Computed values

Crystal  Space group  experimental value  Functional  Net moment [μB per atom]
Np(PO₄)F  Pnma, No. 62  -  r2SCAN+U  0.00
CrTiF5  C2/m  CrTiF5 (phase not stated): saturation moment per atom = 0.243 μB (4.2 K)  r2SCAN+U  0.00